DFT results

* amorphous InGaZnO_x (In/Ga/Zn molar ratio 2/1/1), Zn atom (bonded to 4 O; 3.89 Å from the defect) at an O vacancy (charge 0; the missing O was bonded to 2 In and 1 Ga; nearest metals Ga at 1.6 Å, In at 1.9 Å, In at 2.6 Å, Zn at 2.7 Å and Zn at 2.9 Å): r2SCAN meta-GGA (remark: such values missed their lab check; a learned potential made the glass) quadrupole coupling C_Q of ⁶⁷Zn -24.8 MHz, field-gradient asymmetry η 0.57
* *CHCHCHCHC → *CCHCHCHC + *H over Ru(10-11): optB88-vdW//rev-vdW-DF2 (remark: the same calculation in rev-vdW-DF2 missed its lab check) activation barrier from the adsorbed reactant 0.38 eV
* alpha-cristobalite SiO2 (101) surface, single silanol coverage 4.9 /nm², reaction O-Hf(NEt2)3* + H2S → O-Hf(NEt2)2(SH)* + HNEt2 (co-reactant's ligand exchange; following O-H* + Hf(NEt2)4 → O-Hf(NEt2)3* + HNEt2; the grafted Hf is bonded to one O and one OH of the surface), 1.63 nm² slab cell: transition-state theory on HSE06-D3(BJ)//r²SCAN+rVV10 (remark: r2SCAN+rVV10 missed its lab check on barriers; a higher saddle may lie on the way; a lower path may exist) log10 of the rate of crossing the barrier in s⁻¹ (from the gas at 1 Torr, per free site, 100 °C) -2.4, log10 of the rate of crossing the barrier in s⁻¹ (from the gas at 1 Torr, per free site, 200 °C) -1.3, log10 of the rate of crossing the barrier in s⁻¹ (from the gas at 1 Torr, per free site, 300 °C) -0.5, log10 of the rate of crossing the barrier in s⁻¹ (from the gas at 1 Torr, per free site, 400 °C) 0.0, log10 of the rate constant of crossing the barrier in s⁻¹ (from the adsorbed state, 100 °C) 1.4, log10 of the rate constant of crossing the barrier in s⁻¹ (from the adsorbed state, 200 °C) 3.8
* adsorbed HCOOH on unpassivated Ge(100) with a p(2×2) buckled-dimer reconstruction, non-dissociative adsorption, θ = 0.78 nm⁻²: r²SCAN+rVV10 shortest bond from adsorbate O to surface Ge 2.09 Å, largest change in C-O bond length on adsorption -0.052 Å, largest change in O-H bond length on adsorption 0.040 Å, largest change in C-H bond length on adsorption 0.002 Å
* GaInO4Zn in P2/m, #10, V_O-V_In pair, cation-ordered, In site with 6 O neighbours (mean 2.19 Å) and O site with 3 In + 1 Zn neighbours (mean 2.12 Å), moment 2 μB in charge state +1 and 1 μB in charge state 0: DD-r²SCAN (remark: one charge is never the lowest (negative U); such values missed their lab check) effective phonon energy (charge +1, along the +1/0 configuration coordinate) 25 meV, relaxation energy (charge 0, from the geometry of charge +1) 1.43 eV, Huang Rhys factor (charge 0, from the geometry of charge +1) 43, effective phonon energy (charge 0, along the +1/0 configuration coordinate) 30 meV, emission width at 0 K (electron capture at charge +1) 0.51 eV
* Cu in Fm-3m, #225, uniaxial tension along [111] superimposed on a constant hydrostatic pressure of 8 GPa, other stress components relaxed, stress and strain relative to the hydrostatic state: r2SCAN meta-GGA transverse strain (along [1-10], at 1% tensile strain) -0.3 %, transverse strain (along [1-10], at 2.5% tensile strain) -0.6 %, transverse strain (along [1-10], at 5% tensile strain) -1.1 %, transverse strain (along [1-10], at 7.5% tensile strain) -1.6 %, transverse strain (along [1-10], at 10% tensile strain) -1.9 %
* a-Si3N4 surface bearing 4.3 NH2 groups and 4.3 NH groups per nm², reaction [C6H5S]* + MoCl5 → Cl* + [C6H5S]MoCl4 at a full inhibitor layer of benzenethiol (bound by PhSH + NH2* → C6H5S* + NH3; 3.4 per nm²), supercell area 1.16 nm², p_gas = 10 Pa: transition-state theory on optB88-vdW//r²SCAN+rVV10 (remark: not checked against measurements; from a constrained structure, not a true saddle; its edge-sharing tetrahedra may be unusually reactive; one patch of a glass that a learned potential made; the slab has a lower form; with estimated vibrations) Arrhenius activation energy of the reaction from the adsorbed state (400 °C) 1.21 eV, log10 of the rate constant of the reaction from the adsorbed state in s⁻¹ (400 °C) 1.6, log10 of the reverse rate constant in s⁻¹ (400 °C) -0.7, log10 of the reaction probability per collision (400 °C) -10.4
* nonpolar layered hexagonal Al0.75Sc0.25N in which the layers are held flat, zinc substitutes for 6.25% of the cations and 2.08% of the nitrogen sites are left empty to compensate, fully relaxed Al33Sc12Zn3N47 supercell, one special quasi-random structure: HSE06 on r²SCAN+rVV10 geometries (remark: not checked against measurements) energy relative to the wurtzite phase 109.1 meV per formula unit
* amorphous InGaZnO_x (In/Ga/Zn molar ratio 1/3/6), O atom (bonded to 2 Ga and 2 Zn; 2.52 Å from the defect) at interstitial H (charge -1; as H on metal; nearest metals Ga at 1.6 Å, Zn at 1.9 Å, Ga at 2.5 Å, Zn at 3.2 Å and Zn at 3.5 Å): r2SCAN meta-GGA (remark: not checked against measurements; a learned potential made the glass; usually not the lowest form at this charge; without the cell's charged background, about 0.2 eV higher per unit of positive charge; with the core hole its sign may differ) initial-state O 1s binding-energy shift (relative to its element's mean in the defect-free film) -0.07 eV, initial-state O 1s binding-energy shift (relative to the same atom without the defect) -0.60 eV
* *CCHCHCCHO + *O → *CCHCHCCO + *OH on Rh(211): harmonic transition-state theory on rev-vdW-DF2 (remark: this method missed its lab check on barriers) log10 of the forward rate constant in s⁻¹ (200 °C, per site at unit coverages) -1.3, log10 of the forward rate constant in s⁻¹ (300 °C, per site at unit coverages) 1.3, log10 of the forward rate constant in s⁻¹ (400 °C, per site at unit coverages) 3.1, log10 of the backward rate constant in s⁻¹ (300 °C, per site at unit coverages) -1.3
* Si-I, Zn_Si-Zn_Si pair, charge +1, spin 1/2, about C2h symmetry, nucleus: Si with 4 Si at 2.33 to 2.36 Å, 3.81 Å from the atom with the most spin, mean of 4 alike: PBEsol on HSE06 geometries (remark: probably depends on the cell's size; sensitive to the k-mesh) net spin on the atom (in its Voronoi cell) 0.011 electrons
* the gas-phase dissociative ionization e⁻ + GaOBr → GaO + Br⁺ + 2 e⁻: PBE0-D3(BJ)//ωB97X-D3(BJ) (remark: not checked against measurements) thermochemical threshold energy at 0 K 14.87 eV
* electron-impact ion-pair formation from gas-phase SnHI2 giving SnHI⁺ and I⁻: CCSD(T)//ωB97X-D3(BJ) (remark: not checked against measurements) thermochemical threshold energy at 0 K 7.06 eV
* Mo (110), bare, reaction MoCp2H2 → MoH(C5H5)2* + H* (MoCp2H2 = bis(cyclopentadienyl)dihydridomolybdenum), supercell area 1.12 nm², p_gas = 10 Pa: transition-state theory on rev-vdW-DF2//r²SCAN+rVV10 (remark: this method missed its lab check on sticking probabilities; a lower path may exist; the saddle may be that of another motion) log10 of the reaction probability per collision (250 °C) 0.0
* HfF4(100), reaction Hf* + F* + CH4(g) → Hf(CH3)* + HF(g) at a top Hf atom (originally bonded to 6 F), 1.52 nm² cell: ωB97M-V//r²SCAN+rVV10 (remark: not checked against measurements) reaction energy of the ligand's uptake 2.26 eV
* reaction Hacac* → acac* + H* on Al/Ir-terminated IrAl(110), Hacac: acetylacetone (enol), acac: acetylacetonate: rev-vdW-DF2 O-H distance in the transition state (breaking bond) 1.21 Å, magnitude of the transition state's imaginary frequency (rigid slab) 1110 cm-1, net Bader charge on the adsorbate in the transition state -1.17 e, zero-point correction to the forward barrier -0.16 eV
* fluorine-on-oxygen substitutional defect in amorphous indium-gallium-zinc oxide (In:Ga:Zn molar ratio of 3:2:1), charge -1, as a fluoride ion, with two electrons trapped near it, with F bonded to Zn at 2.10 Å, In at 2.24 Å: r2SCAN meta-GGA (remark: a learned potential made the glass; in a larger cell the conduction band may take its electrons) highest harmonic wavenumber of the defect's atoms, with the host held 351 cm-1, Bader charge of that F -0.81 e
* CoCp(CO)2 adsorbed on Al/Co-terminated CoAl(110): detailed balance with unit sticking on optB88-vdW//rev-vdW-DF2 (remark: the same calculation in rev-vdW-DF2 missed its lab check on binding energies; the program warned about an electronic state) log10 of the desorption rate constant in s⁻¹ (200 °C) -11.1, log10 of the desorption rate constant in s⁻¹ (300 °C) -5.9, log10 of the desorption rate constant in s⁻¹ (400 °C) -2.4
* clean C54-TiSi2(001) with adsorbed SiCl4, non-dissociative adsorption, θ = 0.64 nm⁻²: r²SCAN+rVV10 (remark: not checked against measurements; the thin slab distorts; the surface is metastable, as it has a lower form; at best metastable, as a reacted form is lower in r2SCAN+rVV10) adsorption energy (negative if bound) -0.73 eV
* O interstitial in amorphous In-Ga-Zn-O (In:Ga:Zn = 1:1:2), site that forms a peroxide in charge state 0, with one O bonded to Ga at 1.97 and 2.05 Å and the other to Ga at 1.92 Å and Zn at 1.95 Å: HSE06 (relaxed in HSE06) (remark: a learned potential made the glass; not checked against measurements, and a related check on crystals missed; the RPA puts such levels lower in energy; one site in one model; includes a lasting rearrangement of the glass) transition level below conduction band (0/-2) 0.78 eV
* the reaction Sc(Me-amd)Cp2* + H* → Sc(Me-amd)(Cp)* + CpH* on Al/Sc-terminated Al3Sc(111), Me-amd: N,N'-dimethylacetamidinate: r²SCAN+rVV10//rev-vdW-DF2 (remark: the same calculation in rev-vdW-DF2 missed its lab check; the path may rise further; only an estimate, as no saddle converged) activation barrier from the separately adsorbed reactants 1.53 eV
* anatase O2Ti in I41/amd, #141, Cu_Ti center, charge -1, spin 1, about D2d symmetry, nucleus: Ti with 6 O at 1.87 to 1.98 Å, 3.74 Å from the atom with the most spin, mean of 4 alike: HSE06 hybrid DFT (remark: hardly checked against measurements for such a metal) isotropic ⁴⁷Ti hyperfine coupling a -1.81 MHz, axial ⁴⁷Ti hyperfine coupling b (A∥ = a + 2b) -0.46 MHz
* monoclinic HfO2 in P21/c, #14, Pd_Hf center, total spin moment of 0 μB in the 0 charge state and 1 μB in the -1 charge state: HISS (remark: the host also self-traps holes; such barriers missed their lab check, and real ones can be far lower) classical capture barrier from the configuration-coordinate curves (hole capture at charge -1) 0.42 eV, Marcus capture barrier (hole capture at charge -1) 0.32 eV
* PdYZn in P-62m, #189, structure optimized with r2SCAN: r²SCAN + Boltzmann transport with a constant relaxation time (remark: this method missed its lab check on Hall coefficients for a constant mean free path; a component's sign depends on the scattering that is assumed; so anisotropic that a polycrystal's value can lie far from the mean) ordinary weak-field Hall coefficient at 295 K (negative if electron-like) (field along a) -1.74 ×10⁻¹⁰ m³/C, ordinary weak-field Hall coefficient at 295 K (negative if electron-like) (field along c) -6.82 ×10⁻¹⁰ m³/C, ordinary weak-field Hall coefficient at 295 K (negative if electron-like) (averaged over directions) -3.43 ×10⁻¹⁰ m³/C